compound; symmetry; system; theory; cohesive energy [eV per atom]; measured
filled skutterudite CaFe4Sb12; -; -; r²SCAN+rVV10; 3.36; -
rock-salt AgBr; Fm-3m; on the r2SCAN structure; diffusion Monte Carlo; 2.58; cohesive energy = 119 kcal/mol, or 2.58 eV per atom (six-coordinate structure)